Simulation summary

Within r²SCAN+rVV10, tetrakis(dimethylamido)hafnium adsorbed on a full inhibitor layer of (3-aminopropyl)triethoxysilane (bound by APTES → SiC9H22NO3* + H*; 1.7 per nm²), less one molecule per cell, on amorphous Si₃N₄, surface groups: 4.3 NH₂/nm² + 4.3 NH/nm² (1.16 nm² periodic slab model) (remark: not checked against measurements; one patch of a glass that a learned potential made; the slab has a lower form) is found to have a ΔE_ads for the molecularly adsorbed state (negative = stable) of -1.08 eV.
Within transition-state theory on HSE06-D3(BJ)//r²SCAN+rVV10, the reaction C8H18O3P* + H2O → OctPO3H2 + OH* at a full inhibitor layer of octylphosphonic acid (bound by OctPO3H2 + OH* → PC8H17O3* + H* + H2O; 5.0 per nm²) on amorphous HfO2 with 6.7 OH per nm² (1.19 nm² cell, gas at 10 Pa) (remark: r2SCAN+rVV10 missed its lab check on layers' densities and losses; a higher saddle may lie on the way; an unconfirmed saddle; one patch of a glass that a learned potential made; other bonds change too; the loss may only thin the layer; the top comes before the co-reactant splits; with estimated vibrations) is found to have a log10 of the net rate per site in s⁻¹ at 150 °C, for this reaction in the absence of competing ones of -11.1, a log10 of the net rate per site in s⁻¹ at 250 °C, for this reaction in the absence of competing ones of -7.1, a log10 of the net rate per site in s⁻¹ at 350 °C, for this reaction in the absence of competing ones of -4.5 and a log10 of the net rate per site in s⁻¹ at 450 °C, for this reaction in the absence of competing ones of -2.7.
The reaction O-H* + HfCpCl3 → O-HfCl3* + CpH (HfCpCl3 = trichloro(cyclopentadienyl)hafnium) on native-oxide model for ruthenium consisting of a disordered RuO₂ layer on Ru(0001) with 3.8 OH per square nanometre (at a gas pressure of 10 Pa, in a 1.57 nm² simulation cell) was studied in transition-state theory on optB88-vdW//r²SCAN+rVV10 (remark: r2SCAN+rVV10 missed its lab check on sticking probabilities; a structure isn't fully relaxed; its electronic state is in doubt; one patch of a glass that a learned potential made), where its log10(k_−1/s⁻¹) for the reverse step at 250 °C equals 8.3 and its base-10 logarithm of the reactive sticking coefficient, 250 °C equals 0.0.
Within transition-state theory on optB88-vdW//r²SCAN+rVV10, the reaction N-H* + MoO2Cl2 → N-MoO2Cl* + HCl on Si(100)-(2×1), with one NH2 and one H on each dimer, and every NH2 on the same side of the row (1.18 nm² cell, gas at 10 Pa) (remark: not checked against measurements; the adsorbed by-product has given its proton to another atom) is found to have a k_B T² d ln k_des/dT for the gaseous product at 250 °C of 0.74 eV and a log10(k_des/s⁻¹) of the gaseous product at 250 °C of 9.4.
MoCl5 adsorbed on a full inhibitor layer of 1,3-diisopropylimidazol-2-ylidene (bound by IiPr → C9H15N2* + ½ H2; 1.7 per nm²), less one molecule per cell, on bare TiN(100) slab (at a gas pressure of 10 Pa, in a 1.78 nm² simulation cell) was studied in transition-state theory on optB88-vdW//r²SCAN+rVV10 (remark: not checked against measurements; its electronic state is in doubt; with estimated vibrations), where its log10 of the equilibrium site occupancy (fraction of sites) by the intact molecule at 400 °C, neglecting reactions equals 0.0.
The reaction Ru(EtCp)2 → RuC14H17* + H* (Ru(EtCp)2 = bis(ethylcyclopentadienyl)ruthenium) at a full inhibitor layer of aniline (bound by aniline → C6H6N* + H*; 1.4 per nm²), less one molecule per cell, on dehydrated amorphous SiO₂ with 1.4 free OH groups per nm² and strained, exposed Si atoms (1.45 nm² periodic slab model) was studied in r²SCAN+rVV10 (remark: an unconfirmed saddle; one patch of a glass that a learned potential made; the slab has a lower form), where its transition-state Bader charge of the reacting O atom equals -1.58 e, its transition-state Bader charge of the reacting Si atom equals 3.24 e, its transition-state Bader charge of the reacting C atom equals -0.67 e and its transition-state Bader charge of the reacting H atom equals 0.15 e.
Within r²SCAN+rVV10, tricarbonyl(trimethylenemethane)ruthenium adsorbed on a full inhibitor layer of 1,3-diisopropylimidazol-2-ylidene (bound by IiPr → IiPr*; 1.3 per nm²) on bare Cu(111) slab (1.48 nm² periodic slab model) (remark: not checked against measurements) is found to have a ΔE_ads for the molecularly adsorbed state (negative = stable) of -0.48 eV.
Bis(acetylacetonato)dioxomolybdenum adsorbed on a full inhibitor layer of aniline (bound by aniline → C6H6N* + ½ H2; 2.7 per nm²), less one molecule per cell, on bare W(110) slab (1.48 nm² periodic slab model) was studied in r²SCAN+rVV10, where its closest O···W contact, O of the molecule to W of the surface equals 2.00 Å, its closest Mo···W contact, Mo of the molecule to W of the surface equals 2.59 Å, its precursor Mo height above the top non-hydrogen atom of the undisturbed layer equals -0.3 Å and its sum of the Bader net atomic charges over the adsorbed molecule equals -2.40 e.
The reaction Ru(cymene)(chd·H)* + H2 → RuH(cymene)* + chd·H2 on hydroxylated monoclinic ZrO2(-111), with 4.5 bridging OH per nm², carrying the product of O-H* + Ru(cymene)(chd) → O-Ru(cymene)(chd·H)* (1.33 nm² cell, gas at 10 Pa) was studied in transition-state theory on optB88-vdW//r²SCAN+rVV10 (remark: not checked against measurements), where its k_B T² d ln k_des/dT for the gaseous product at 250 °C equals 1.04 eV and its log10(k_des/s⁻¹) of the gaseous product at 250 °C equals 8.2.
The reaction CH3O3S* → CH3O2S* + O* at a full inhibitor layer of methanesulfonic acid (bound by MeSO3H → CH3SO3* + ½ H2; 5.9 per nm²) on bare Mo(110) slab (1.54 nm² periodic slab model) was studied in optB88-vdW//r²SCAN+rVV10 (remark: r2SCAN+rVV10 missed its lab check on layers' densities and losses), where its activation energy E_a equals 1.07 eV.
Tetrakis(dimethylamido)hafnium adsorbed on a full inhibitor layer of bis(dimethylamino)dimethylsilane (bound by SiMe2(NMe2)2 + H* → SiC4H12N* + C2H7N; 2.8 per nm²), less one molecule per cell, on native oxide of Co metal (wurtzite CoO(0001) model, 5.7 bridging OH groups per nm²) (1.40 nm² periodic slab model) was studied in r²SCAN+rVV10, where its shortest H(molecule)–H(surface) distance equals 2.01 Å, its precursor Hf height above the top non-hydrogen atom of the undisturbed layer equals 2.0 Å and its sum of the Bader net atomic charges over the adsorbed molecule equals 0.00 e.
Within r²SCAN+rVV10, the reaction C2H3O2* + H2O → AcOH + OH* at a full inhibitor layer of acetic acid (bound by AcOH → C2H3O2* + ½ H2; 7.2 per nm²) on bare Pt(111) (1.67 nm² cell) is found to have a transition-state Bader charge of the reacting H atom of 0.65 e.
The reaction [C5H4N]H* + MoCl5 → [C5H4N]MoCl4* + HCl at a full inhibitor layer of pyridine (bound by pyridine → C5H4N* + H*; 2.0 per nm²), less one molecule per cell, on amorphous MoO₃, OH coverage 4.1 nm⁻² (native MoOx model) (1.46 nm² periodic slab model) was studied in rev-vdW-DF2//r²SCAN+rVV10 (remark: not checked against measurements; one patch of a glass that a learned potential made), where its ΔE_r for forming the adsorbed products from the non-interacting reactants equals 0.21 eV and its ΔE_rxn (separated reactants → separated products) equals 0.79 eV.
MoO2Cl2 adsorbed on a full inhibitor layer of octylphosphonic acid (bound by OctPO3H2 → OctPO3H2*; 4.5 per nm²), less one molecule per cell, on a-Al₂O₃ (7.2 OH/nm²) (at a gas pressure of 10 Pa, in a 1.11 nm² simulation cell) was studied in transition-state theory on rev-vdW-DF2//r²SCAN+rVV10 (remark: not checked against measurements; one patch of a glass that a learned potential made; the reference layer relaxed to a lower form; the slab has a lower form; with estimated vibrations), where its log10 of the equilibrium site occupancy (fraction of sites) by the intact molecule at 400 °C, neglecting reactions equals -8.8.
(2,4-dimethylpentadienyl)(ethylcyclopentadienyl)ruthenium adsorbed on bare cubic TaN(100), distorted (1.54 nm² cell) was studied in transition-state theory on optB88-vdW//r²SCAN+rVV10 (remark: not checked against measurements; crowded by its periodic images; its electronic state is in doubt; the adsorbed molecule has a nearly broken bond; the ideal slab's distortion is peculiar to this cell), where its Arrhenius activation energy of molecular desorption at 250 °C equals 3.22 eV, its log10[k_des,mol (s⁻¹)] at 150 °C equals -18.2, its log10[k_des,mol (s⁻¹)] at 250 °C equals -10.9, its log10[k_des,mol (s⁻¹)] at 350 °C equals -5.9 and its log10[k_des,mol (s⁻¹)] at 450 °C equals -2.4.
(cyclopentadienyl)tris(dimethylamido)hafnium adsorbed on a full inhibitor layer of butyl(dimethylamino)dimethylsilane (bound by SiMe2(nBu)(NMe2) → SiC8H20N* + ½ H2; 1.9 per nm²) on bare Ru(0001) slab (1.57 nm² periodic slab model) was studied in r²SCAN+rVV10 (remark: not checked against measurements), where its ΔE_ads for the molecularly adsorbed state (negative = stable) equals -0.78 eV.